Task: estimate the DFT (r2SCAN) result for a Li interstitial defect in GeSi7 (P-43m, cubic).
Answer: binding energy Eb of one inserted Li atom -0.29 eV, insertion voltage for a single Li atom -0.29 V, relaxation volume of one Li interstitial 4.1 Å³ and net cell magnetic moment change ΔM for one added Li atom 0.00 Bohr magnetons

Task: estimate the DFT (r2SCAN) result for a Li interstitial defect in intermetallic MnFe2Sn3 (Cmmm, orthorhombic).
Answer: binding energy Eb of one inserted Li atom 0.42 eV, insertion voltage for a single Li atom 0.42 V, relaxation volume of one Li interstitial 5.9 Å³ and net cell magnetic moment change ΔM for one added Li atom 2.03 Bohr magnetons

Q: What does DFT (r2SCAN) give for a Li interstitial defect in NbO4Si (I41/amd, tetragonal)?
A: The binding energy Eb of one inserted Li atom is -0.16 eV, the insertion voltage for a single Li atom is -0.16 V, the relaxation volume of one Li interstitial is 7.7 Å³ and the net cell magnetic moment change ΔM for one added Li atom is 1 Bohr magnetons.

Task: estimate the r²SCAN+rVV10 result for interstitial Li in CdZn3Te4 (P-43m) (remark: may include the filling of a band).
Answer: binding energy Eb of one inserted Li atom -0.50 eV and insertion voltage for a single Li atom -0.50 V